DFT results

ωB97M-V/C-PCM//B3LYP-D4 predicts that the aqueous cleavage of the Si-N bond of Si(OH)3-NHSi(OH)3 (a cluster model of silicon nitride) by H3PO4 (3 further explicit waters, etchant at 1 mol/L, associative path) (remark: this method missed its lab check) has a Gibbs energy of the first intermediate relative to the separated reactants (adduct, 25 °C) of 12.5 kJ/mol, a Gibbs energy of the second intermediate relative to the separated reactants (adduct, 25 °C) of 20.1 kJ/mol and a Gibbs energy of the third transition state relative to the separated reactants (Si-N breaks and H transfer, 25 °C) of 32.5 kJ/mol.

LC-ωPBE-D3(BJ)/SMD//B3LYP-D4 gives the aqueous cleavage of the Ta-O bond of TaO(OH)2-OTaO(OH)2 (a cluster model of Ta2O5) by H3PO4 (3 further explicit waters, etchant at 1 mol/L, a path on which the metal first binds the new group) (remark: this method missed its lab check; includes the metal's uptake of water; the metal may hold too few waters; forms with a further bridge, which can be much lower, were left out) a Gibbs energy of the first intermediate relative to the separated reactants (with the bond whole and a new group other than water on the metal, 25 °C) of -129.5 kJ/mol and a Gibbs energy of the second transition state relative to the separated reactants (H transfer, 25 °C) of -99.5 kJ/mol.

r2SCAN-D4/SMD//B3LYP-D4 predicts that the aqueous Ga–Sb oxidation reaction between Br2 and the Ga(OH)2(H2O)–SbH2 molecular cluster model of GaSb (3 further explicit waters, etchant at 1 mol/L, multistep oxidation) (remark: this method missed its lab check; includes the metal's uptake of water; the metal may hold too few waters) has a Gibbs energy of the first intermediate relative to the separated reactants (with the bond whole and no new group other than water on the metal after the oxidant has split, 25 °C) of -173.5 kJ/mol, a Gibbs energy of the second intermediate relative to the separated reactants (with the bond whole and no new group other than water on the metal after the oxidant has split, 25 °C) of -211.7 kJ/mol and a Gibbs energy of the product complex relative to the separated reactants (25 °C) of -272.4 kJ/mol.

LC-ωPBE-D3(BJ)/SMD//B3LYP-D4 gives the breaking of the Si-O bond in a cluster model of SiO2, SiF3-OSiH3, on reaction with HF2⁻ in the aqueous phase (1 further explicit water, etchant at 1 mol/L, associative path) (remark: this method missed its lab check; with so few waters the separated reactants lie too high, so the etchant seems too reactive) a Gibbs energy of the first intermediate relative to the separated reactants (adduct, 25 °C) of -17.5 kJ/mol, a Gibbs energy of the second transition state relative to the separated reactants (Si-O forms, 25 °C) of 6.3 kJ/mol, a Gibbs energy of the second intermediate relative to the separated reactants (adduct, 25 °C) of -5.1 kJ/mol, a Gibbs energy of the third transition state relative to the separated reactants (Si-O breaks and 2 H transfers, 25 °C) of 14.8 kJ/mol and a Gibbs energy of the product complex relative to the separated reactants (25 °C) of -26.6 kJ/mol.

ωB97M-V/SMD//B3LYP-D4 gives the aqueous cleavage of the Si-O bond of Si(OSiH3)(OH)F-OSiH3 (a cluster model of SiO2) by H3PO4 (3 further explicit waters, etchant at 1 mol/L, associative path) (remark: this method missed its lab check; a structure keeps a stray imaginary mode) a Gibbs energy of the first intermediate relative to the separated reactants (adduct, 25 °C) of 32.1 kJ/mol.

ωB97M-V/SMD//B3LYP-D4 gives Ge–O bond cleavage in Ge(OH)2F-OSiH3 (a cluster model of SiGe oxide) by H3PO4 in aqueous solution (3 further explicit waters, etchant at 1 mol/L, associative path) (remark: this method missed its lab check) a Gibbs energy of the first intermediate relative to the separated reactants (adduct, 25 °C) of -7.4 kJ/mol.

ωB97M-V/SMD//B3LYP-D4 predicts that silicon–hydrogen bond cleavage by the OH⁻ ion in water for silicon modeled as a Si(SiH3)2(OH)-H cluster (3 further explicit waters, etchant at 1 mol/L, associative path) (remark: this method missed its lab check) has a Gibbs energy of the first intermediate relative to the separated reactants (adduct, 25 °C) of 11.8 kJ/mol and a Gibbs energy of the second intermediate relative to the separated reactants (with the bond broken and a new group on the center, 25 °C) of 27.9 kJ/mol.

PBE0-D3(BJ)/SMD//B3LYP-D4 gives aqueous-phase Si–F bond scission in Si(OH)3-F by water (aided by H3PO4) (3 further explicit waters, etchant at 1 mol/L, associative path) (remark: this method missed its lab check) a Gibbs energy of the first intermediate relative to the separated reactants (adduct, 25 °C) of 36.7 kJ/mol and a Gibbs energy of the product complex relative to the separated reactants (25 °C) of 21.4 kJ/mol.

PBE0-D3(BJ)/SMD//B3LYP-D4 gives the scission of the Si-O bond of SiF3-OPO(OH)2 (model cluster for phosphosilicate glass) by HF in the presence of H3O⁺, in aqueous solution (3 further explicit waters, etchant at 1 mol/L, its parts already together, associative path) (remark: this method missed its lab check) a Gibbs energy of the first intermediate relative to the separated reactants (adduct, 25 °C) of -29.9 kJ/mol.

ωB97M-V/SMD//B3LYP-D4 gives the aqueous-phase attack of the HF2⁻ ion that cleaves the Si–N bond of Si(NHSiH3)(OH)2-NHSiH3 (a cluster representing silicon nitride) (3 further explicit waters, etchant at 1 mol/L, associative path) (remark: this method missed its lab check) a Gibbs energy of the first intermediate relative to the separated reactants (adduct, 25 °C) of 24.2 kJ/mol, a Gibbs energy of the second transition state relative to the separated reactants (2 H transfers, 25 °C) of 54.0 kJ/mol, a Gibbs energy of the second intermediate relative to the separated reactants (adduct, 25 °C) of 1.7 kJ/mol and a Gibbs energy of the third intermediate relative to the separated reactants (adduct, 25 °C) of 1.9 kJ/mol.